PBEsol on HSE06 geometries predicts that Cu on Zn's site next to a vacancy of O in wurtzite ZnO [P63mc] (charge +2, spin 1/2, about Cs symmetry, nucleus: Zn with 4 O at 1.96 to 2.02 Å, 3.09 Å from the atom with the most spin, mean of 2 alike) has a ⁶⁷Zn quadrupolar coupling constant C$_{Q}$ of 6.47 MHz and a net unpaired spin inside the atomic Voronoi polyhedron of 0.004 electrons.